Task: estimate the HSE result for C replacing O (CO) in α-Al2O3 (space group R-3c) (charge +3, spin 1/2, about C1 symmetry, nucleus: Al with 5 O at 1.85 to 1.97 Å and 1 C at 2.18 Å, 2.18 Å from the atom with the most spin).
Answer: quadrupole coupling eQVzz/h of ²⁷Al 5.20 MHz, field-gradient asymmetry η 0.15, net spin on the atom (in its Voronoi cell) 0.030 electrons, net s spin on the atom (in its PAW sphere) 0.002 electrons, net p spin on the atom (in its PAW sphere) 0.009 electrons and net d spin on the atom (in its PAW sphere) 0.008 electrons

Q: What does PBEsol on HSE06 geometries give for Mg replacing Al (MgAl) in wurtzite AlN (charge 0, spin 1/2, about C3v symmetry, nucleus: Al with 4 N at 1.87 to 1.91 Å, 1.91 Å from the atom with the most spin, mean of 3 alike)?
A: The quadrupole coupling eQVzz/h of ²⁷Al is 4.59 MHz and the net spin on the atom (in its Voronoi cell) is 0.000 electrons.